Simulation summary

MoAs2Te2 (space group P3m1)
functional: r²SCAN
enthalpy of formation: -0.18 eV atom⁻¹

Hf7TiO16 (space group P1)
functional: r²SCAN
enthalpy of formation: -3.70 eV atom⁻¹

ordered Hg₀.₂Cd₀.₈O (space group I4/m, No. 87)
functional: r²SCAN
enthalpy of formation: -1.05 eV atom⁻¹

Mg3Ga2P4 (space group I-42m)
functional: r²SCAN
enthalpy of formation: -0.48 eV atom⁻¹

ordered Sn₀.₂₅Ge₀.₇₅O₂ (space group Cmmm, No. 65)
functional: HSE06
enthalpy of formation: -1.66 eV atom⁻¹

GeTe₄ (space group I4̄2d, No. 122)
functional: r2SCAN+rVV10
enthalpy of formation: 0.03 eV atom⁻¹

SrSbSe₂F (space group P4/nmm, No. 129)
functional: vdW-DF-cx
enthalpy of formation: -1.76 eV atom⁻¹

Al₂Ni₂O₇ (space group C2/m, No. 12)
functional: r²SCAN
enthalpy of formation: -1.96 eV atom⁻¹